Calculated properties

* low-density a-InGaZnO4 (ρ = 4.75 g/cm³), O atom (bonded to 1 In, 1 Ga and 1 Zn; 2.85 Å from the defect) at interstitial H (charge -1; as H on metal; nearest metals Zn at 1.6 Å, In at 2.1 Å, Zn at 2.1 Å, Ga at 3.0 Å and In at 3.2 Å): r²SCAN (remark: such values missed their lab check; a learned potential made the glass; usually not the lowest form at this charge) C_Q (e²qQ/h) of ¹⁷O 5.19 MHz, EFG asymmetry parameter η 0.11